Simulation summary

At the r²SCAN level, PbGe4Si in P3m1 shows a ρ_calc of 5.801 g cm⁻³, an average nearest-neighbor distance ⟨d_NN⟩ of 2.477 angstrom, a unit-cell parameter a of 4.122 angstrom, a cell length c of 10.23 angstrom and an average distance from the Pb site to its 4 nearest neighbors of 2.655 angstrom.